- AlH3 (R-3c), -1.5% biaxial strain in the (10-10) plane: PET-OMAD-S (machine-learned potential) strain-induced change in total energy 1.118 meV/atom, mean in-plane normal stress in the tension-positive convention -1.624 GPa
- BAlN2 (Cm): GGA-PBE average volume per atom 8.2 Å3/atom
- BaInPt (P-6m2): PET-MAD-S 1.6 (machine-learned potential) bulk modulus 52 GPa
- wurtzite Si0.5Ge0.5: SevenNet-l3i5 (machine-learned potential) Hill shear modulus 38.52 GPa, Young's modulus E in the Hill approximation 98.06 GPa, C11 127.3 GPa, C12 49.91 GPa, C13 39.59 GPa, C33 135.0 GPa
- CdHgSe3Zn (P3m1): GGA-PBE E_form -0.48 eV atom⁻¹
- MnFe3Co2Ni2 (Fmmm), +1% biaxial strain in the (001) plane: LDA density of states within about 0.2 eV of the Fermi energy 1.158 states/eV per atom, spin polarization around the Fermi energy -63.11 %, maximum local spin moment 3.063 μB
- Sr2ZrTiO6 (Pmm2): GGA-PBE (remark: doubtful: it includes the strain energy of another functional's geometry) E_form -3.28 eV atom⁻¹
- CaHgMg2O4 (R3m): GGA-PBE lattice constant a 3.226 Å, c 32.09 Å, calculated density 6.085 g/cm^3, average distance from each atom to its closest neighbor 2.251 Å
- Pb5C3 (Pmm2): GGA-PBEsol calculated VBM–CBM gap 0.00 eV
- Ge2HfPt (Pmn21): r²SCAN E_form -0.53 eV atom⁻¹
- F4HgRb2 (I4/mmm), P = 0.5 GPa: AM05 direction-averaged hole mass m_h (harmonic mean) 0.831 m_0
- ordered In0.6Ga0.4P0.8As0.2 (R3m): MACE-MPA-0 (machine-learned potential) Hill shear modulus 30.26 GPa, Young's modulus E in the Hill approximation 78.78 GPa, C11 113.4 GPa, C12 45.35 GPa, C13 38.61 GPa, C33 123.6 GPa